{"compound": "(100) Ti₃TlC surface", "space_group": "Pm-3m", "method": "DFT-r2SCAN", "surface energy [J/m^2]": 1.9}
{"compound": "(11-20) ordered ZnSe₀.₂₅S₀.₇₅ surface", "space_group": "R3m", "method": "DFT-r2SCAN", "surface energy [J/m^2]": 0.5}
{"compound": "HgCr2S4", "space_group": "Fd-3m", "system": "(110) surface", "method": "DFT-r2SCAN", "remark": "may be polar", "surface energy [J/m^2]": 0.9}
{"compound": "C6N4", "space_group": "P21/c", "system": "(11-2) surface", "method": "r2SCAN+D4", "surface energy [J/m^2]": 0.1}
{"compound": "CON₆ (carbonyl azide)", "space_group": "Pnma", "system": "(110) surface", "method": "r2SCAN+rVV10", "surface energy [J/m^2]": 0.1}
{"compound": "MnSb₂O₆ (manganese(II) antimonate)", "space_group": "P-31m", "system": "(0001) surface", "method": "r2SCAN+U", "remark": "may be polar", "surface energy [J/m^2]": 1.8}
{"compound": "(11-26) ilmenite-type magnesium metagermanate surface", "method": "DFT-r2SCAN", "surface energy [J/m^2]": 1.4}
{"compound": "(10-1) MnP₄O₁₁ surface", "space_group": "P2₁/c", "method": "r2SCAN+U", "surface energy [J/m^2]": 0.6}
{"compound": "(010) wolframite-type manganese(II) molybdate surface", "method": "r2SCAN+U", "surface energy [J/m^2]": 0.5}
{"compound": "GeTe₂ (germanium ditelluride)", "space_group": "Ibam", "system": "(310) surface", "method": "r2SCAN+rVV10", "surface energy [J/m^2]": 0.2}
{"compound": "(114) HfVGe surface", "space_group": "I4/mmm", "method": "DFT-r2SCAN", "surface energy [J/m^2]": 2.2}
{"compound": "(113) Fe₅Ni₇ surface", "space_group": "P4/mmm", "method": "DFT-r2SCAN", "surface energy [J/m^2]": 2.3}
{"compound": "(010) ordered Ga₀.₇₅Al₀.₂₅N surface", "space_group": "Pmn2₁", "method": "DFT-r2SCAN", "surface energy [J/m^2]": 1.9}
{"compound": "(10-11) Mg₂ZnP₂ surface", "space_group": "P3m1", "method": "r2SCAN+rVV10", "surface energy [J/m^2]": 0.7}
{"compound": "(110) Ca₃SbP surface", "space_group": "Pm-3m", "method": "r2SCAN+rVV10", "remark": "perhaps lowered by a distortion", "surface energy [J/m^2]": 1.3}
{"compound": "(101) chalcopyrite cadmium tin diphosphide surface", "method": "DFT-r2SCAN", "surface energy [J/m^2]": 0.7}
{"compound": "(010) Ti₃SnO₈ surface", "space_group": "P2", "method": "r2SCAN+U+rVV10", "surface energy [J/m^2]": 1.6}
{"compound": "(021) ordered Cs₀.₇₅Na₀.₂₅Pb surface", "space_group": "Cmcm", "method": "DFT-r2SCAN", "remark": "perhaps lowered by a distortion", "surface energy [J/m^2]": 0.2}
{"compound": "(110) half-Heusler MgNiSb surface", "system": "spin-restricted", "method": "DFT-r2SCAN", "surface energy [J/m^2]": 1.1}
{"compound": "YMgCo2Ni2", "space_group": "Imm2", "system": "(110) surface", "method": "DFT-r2SCAN", "surface energy [J/m^2]": 1.8}
{"compound": "TaCo4Be3", "space_group": "P4/mmm", "system": "(100) surface, no spin", "method": "DFT-r2SCAN", "surface energy [J/m^2]": 2.9}
{"compound": "CdAs₂ (cadmium diarsenide)", "space_group": "I4₁22", "system": "(411) surface", "method": "r2SCAN+rVV10", "surface energy [J/m^2]": 0.7}
{"compound": "(20-21) Nd₂Mn₃Cu₉As₇ surface", "space_group": "P-6", "method": "DFT-r2SCAN", "surface energy [J/m^2]": 0.9}
{"compound": "(103) Sr₃In₂O₅F₂ surface", "space_group": "I4/mmm", "method": "DFT-r2SCAN", "remark": "perhaps lowered by a distortion", "surface energy [J/m^2]": 0.8}
{"compound": "(110) NaCuSe₂ surface", "space_group": "Cccm", "method": "DFT-r2SCAN", "surface energy [J/m^2]": 0.2}
{"compound": "(110) Ag₂HgSnSeS₃ surface", "space_group": "Cm", "method": "DFT-r2SCAN", "surface energy [J/m^2]": 0.3}
{"compound": "TiV5", "space_group": "C2/m", "system": "(201) surface", "method": "DFT-r2SCAN", "surface energy [J/m^2]": 2.3}
{"compound": "(110) In₂Te₂S surface", "space_group": "Imm2", "method": "r2SCAN+rVV10", "surface energy [J/m^2]": 0.5}
{"compound": "CaO3", "space_group": "Aea2", "system": "(010) surface", "method": "DFT-r2SCAN", "surface energy [J/m^2]": 0.7}
{"compound": "(110) Fe₄Ti₂O₉ surface", "space_group": "Cc", "method": "DFT-r2SCAN", "surface energy [J/m^2]": 1.2}
{"compound": "(101) AgZnInTe₃ surface", "space_group": "C222₁", "method": "r2SCAN+rVV10", "surface energy [J/m^2]": 0.4}
{"compound": "(0001) MgAl₁₀O₁₆ surface", "space_group": "R3m", "method": "r2SCAN+rVV10", "surface energy [J/m^2]": 1.5}